Calculated properties

compound & case & theory & remark & mean ΔE$_{rxn}$ from zero up to this coverage [eV] & ΔE$_{r}$ averaged over the coverage interval starting at 1.6 nm⁻² and ending at this coverage [eV] \\
\hline
initially bare Si0.5Ge0.5(100), with buckled dimers (p(2×2)), after adsorbing 3.3 Br per nm² & reaction 1/2 Br2(g) → Br(surface), 1.23 nm² surface cell & RPBE//r2SCAN+rVV10 & r2SCAN+rVV10 missed its lab check on metals; one random arrangement of the alloy & -1.78 & -1.83 \\